DFT results

formula	space group	functional	bulk modulus [GPa]
Au3Ag3Li	Cmmm, No. 65	r²SCAN	109
Ti3Sn	Pm-3m	r2SCAN+rVV10	112
Sn3PdY3	C2/m, No. 12	r²SCAN	79
GeSiTe3	P-31m, No. 162	r²SCAN	23
Zn17Ca2	R-3m, No. 166	r²SCAN	80
Cs2LiTbCl6	Fm-3m	r2SCAN+rVV10	26
thortveitite (Sc2Si2O7)	C2/m, No. 12	r²SCAN	173
β-TiAl2O5	-	r²SCAN	203